First-principles data

## Ba$_{8}$NBi$_{4}$F (C2/m)
AM05 results
m$_{e}$*: 0.11 m0

## PbSnBr$_{4}$ (P2/m)
rev-vdW-DF2 results
m$_{e}$*: 0.39 m0

## Na$_{2}$K$_{2}$H$_{4}$SeS$_{3}$ (Cm), strained +4.5% in shear between [100] and [010]
LAK results
m$_{e}$*: 0.38 m0

## GaIn$_{3}$Se$_{3}$S (P3m1), (0001) plane strained biaxially by -1%
PBE+D3(BJ) results
m$_{e}$*: 0.10 m0

## In2GaAlS6 (R3)
PBEsol results
m$_{e}$*: 0.11 m0

## h-boron nitride (P6$_{3}$/mmc), under an applied pressure of 1.5 GPa
mBJ results
m$_{e}$*: 0.65 m0

## SnGeSi$_{2}$O$_{8}$ (P3m1)
PBE results
m$_{e}$*: 0.56 m0

## Al$_{2}$GaSb$_{2}$As (Cm)
LDA results
remark: doubtful: the gap is so narrow that the bands may be inverted
m$_{e}$*: 0.05 m0